DFT results

Task: estimate the LDA result for InS₃Sc in P6₃/mmc.
Answer: theoretical band gap 0.77 eV

Task: estimate the r²SCAN result for a two-dimensional (2D) nanosheet of Te₂W.
Answer: electron affinity 3.48 eV

Experimentally, Fe (Im-3m) has a mean surface energy of 2 J/m² (rounded value).
Q: What does GGA-PBEsol give for the (001) face of Fe in Fm3̄m (3.4 Å film) (remark: doubtful)?
A: The surface formation energy is 3.72 J/m².

Task: estimate the HSE06@PBE result for the (112̄0) face of Al₂As₃In in P3m1 (8.2 Å film).
Answer: theoretical direct gap Eg,dir 2.088 eV

Q: What does GGA-PBE give for neutral Al on the Ga site (Al_{Ga}) in CuAu-I Al₀.₅Ga₀.₅As (32-atom cell, from the pure elements)?
A: The defect formation energy is -0.29 eV.

Q: What does PET-OMAD-S (machine-learned potential) give for O₄VW in Cmmm?
A: The bulk modulus B0 is 253 GPa.

Q: What does SevenNet-0 (machine-learned potential) give for Li4Ag4SO3 in Imm2?
A: The bulk modulus B0 is 49 GPa.

Task: estimate the GGA-PBEsol result for the (110) face of rock-salt HRb (12.6 Å film).
Answer: electron affinity 0.84 eV